DFT results

- zinc-blende ZnS (space group F-43m), Rh_Zn: r2SCAN meta-GGA d_min(Rh–S), q = -1 2.37 Å, off-center distance of the Rh dopant, charge state -1 0.28 Å